DFT results

According to ωB97M-V/SMD//B3LYP-D4, the aqueous-phase reaction between HCl and Si(NH₂)(NHSiH₃)₃ forming NH₃ and SiCl(NHSiH₃)₃ (1 M in pure H2O, no dissociation, no explicit solvent waters) (remark: checked against only a few measurements) has a free energy of reaction ΔGr (T = 25 °C) of -48.2 kJ mol⁻¹ and a ΔrE (electronic) of -52.7 kJ mol⁻¹.

According to ωB97M-V/SMD//B3LYP-D4, the aqueous-phase reaction between HF and SiF(OH)₂(NHSiH₃) forming SiH₃(NH₂) and SiF₂(OH)₂ (1 M in pure H2O, no dissociation, no explicit solvent waters) (remark: checked against only a few measurements; the continuum hydrates HF too weakly) has a free energy of reaction ΔGr (T = 25 °C) of -64.5 kJ mol⁻¹ and a ΔrE (electronic) of -56.2 kJ mol⁻¹.

At the LC-ωPBE-D3(BJ)/SMD//B3LYP-D4 level, the aqueous reaction H3PO4 + H8O7Si5 (SMILES O[Si]12O[SiH2]O[SiH](O[SiH2]O1)O[SiH2]O2) → H11O11PSi5 (SMILES O=P(O)(O)O[Si]1(O)O[SiH2]O[SiH](O[SiH2]O)O[SiH2]O1) (undissociated molecules at 1 mol/L in pure water, no explicit solvent) (remark: checked against only a few measurements) shows a free energy of reaction ΔGr (T = 25 °C) of 14.3 kJ mol⁻¹.

According to ωB97M-V/SMD//B3LYP-D4, the aqueous reaction H3PO4 + Ga(OH)2(NHGa(OH)2(H2O))(H2O) → P(O)(OH)2(OGa(OH)2(H2O)) + Ga(OH)2(NH2)(H2O) (1 M in pure H2O, no dissociation, no explicit solvent waters) (remark: checked against only a few measurements) has a free energy of reaction ΔGr (T = 25 °C) of -48.5 kJ mol⁻¹ and a ΔrE (electronic) of -42.2 kJ mol⁻¹.

At the DLPNO-CCSD(T)/CBS//B3LYP-D4 plus ωB97M-V/SMD solvation level, the aqueous-phase reaction between H₂O₂ and GeH₃(GeH₃) forming H₂O and GeH₂(OH)(GeH₃) (1 M in pure H2O, no dissociation, no explicit solvent waters) (remark: checked against only a few measurements) shows a free energy of reaction ΔGr (T = 25 °C) of -363.0 kJ mol⁻¹.

According to r2SCAN-D4/SMD//B3LYP-D4, the aqueous-phase reaction between H₂O₂ and Si(OH)₃(OHfF₃) forming HfF₃(OOH) and Si(OH)₄ (1 M in pure H2O, no dissociation, no explicit solvent waters) (remark: checked against only a few measurements) has a free energy of reaction ΔGr (T = 25 °C) of -1.6 kJ mol⁻¹.

At the r2SCAN-D4/SMD//B3LYP-D4 level, HF + Zr(OH)₃(OSi(OH)₃) → Si(OH)₄ + ZrF(OH)₃ (in water) (1 M in pure H2O, no dissociation, no explicit solvent waters) (remark: checked against only a few measurements; the continuum hydrates HF too weakly) shows a free energy of reaction ΔGr (T = 25 °C) of -46.2 kJ mol⁻¹.

At the PBE0-D3(BJ)/SMD//B3LYP-D4 level, the aqueous reaction HF + H2F2O2Si2 (SMILES F[Si]1(F)O[SiH2]O1) → SiF3(OSiH2OH) (undissociated molecules at 1 mol/L in pure water, no explicit solvent) (remark: checked against only a few measurements; the continuum hydrates HF too weakly) shows a free energy of reaction ΔGr (T = 25 °C) of -125.5 kJ mol⁻¹.

At the LC-ωPBE-D3(BJ)/SMD//B3LYP-D4 level, the aqueous-phase reaction between NH₂OH and Si(OH)₂(SiH₃)₂ forming Si(OH)₂(ONH₂)(SiH₃) and SiH₄ (1 M in pure H2O, no dissociation, no explicit solvent waters) (remark: checked against only a few measurements) shows a free energy of reaction ΔGr (T = 25 °C) of -100.3 kJ mol⁻¹.

According to PBE0-D3(BJ)/SMD//B3LYP-D4, the aqueous reaction Si(NH2)(NHSiH3)3 + H2SO4 → NH3 + Si(NHSiH3)3(OS(O)2(OH)) (undissociated molecules at 1 mol/L in pure water, no explicit solvent) (remark: checked against only a few measurements) has a free energy of reaction ΔGr (T = 25 °C) of -77.1 kJ mol⁻¹.

At the ωB97M-V/C-PCM//B3LYP-D4 level, the reaction in water with reactants Si(OH)₂(CH₃)(OSiH₃) and H₂SO₄ and products Si(OH)₂(CH₃)(OS(O)₂(OH)) and SiH₃(OH) (1 M in pure H2O, no dissociation, no explicit solvent waters) (remark: checked against only a few measurements) shows a free energy of reaction ΔGr (T = 25 °C) of 10.7 kJ mol⁻¹.

At the DLPNO-CCSD(T)/CBS//B3LYP-D4 plus ωB97M-V/SMD solvation level, the aqueous reaction SiF2(OSiH3)2 + NH3 → SiF2(NH2)(OSiH3) + SiH3(OH) (undissociated molecules at 1 mol/L in pure water, no explicit solvent) (remark: checked against only a few measurements) shows a free energy of reaction ΔGr (T = 25 °C) of 44.4 kJ mol⁻¹.